First-principles data

With r2SCAN+rVV10, we obtain for the reaction HfCpCl3 → C5H4Cl3Hf* + H* (by C-H scission; HfCpCl3 = trichloro(cyclopentadienyl)hafnium) at a full inhibitor layer of butanethiol (bound by BuSH → C4H9S* + ½ H2; 5.7 per nm²), less one molecule per cell, on pristine Ru(0001) (1.57 nm² cell) (remark: not checked against measurements; an unconfirmed saddle) a transition-state energy relative to the separated reactants of 0.56 eV, a barrier height measured from the adsorbed state of 1.14 eV and a ΔE‡ shift of the TS level by the inhibitor (inhibited − uninhibited, best site on each) of 3.07 eV.